Computed values

TiSiGe (C2/m); GGA-PBEsol; density of states within about 0.4 eV of the Fermi energy: 0.332 states/eV per atom
Ni3Co3P2As4 (Cm, #8), +1.6% biaxial strain in the (010) plane; GGA-PBE; density of states within about 0.4 eV of the Fermi energy: 0.483 states/eV per atom
TiW3S3Se5 (P3m1, #156); PBE+D3(BJ); density of states within about 0.4 eV of the Fermi energy: 0.177 states/eV per atom
Mo2SnWTe8 (P3m1, #156); r²SCAN; density of states within about 0.4 eV of the Fermi energy: 0.216 states/eV per atom
MoRe2O9 (Cmmm, #65); GGA-PBEsol (remark: doubtful); density of states within about 0.4 eV of the Fermi energy: 0.286 states/eV per atom
GeSi3C3Sn (Pm, #6); TPSS; density of states within about 0.4 eV of the Fermi energy: 0.082 states/eV per atom
W2NbTaSi8 (Cmmm, #65), Cmmm order with 100% unlike pairs; GGA-PBE; density of states within about 0.4 eV of the Fermi energy: 0.253 states/eV per atom
W8SiCN6 (Fmm2, #42), -2% uniaxial strain along [100]; GGA-PBEsol; density of states within about 0.4 eV of the Fermi energy: 0.420 states/eV per atom; energy difference ΔE with respect to the unstrained lattice: 7.857 meV/atom; tension-positive uniaxial stress: -11.37 GPa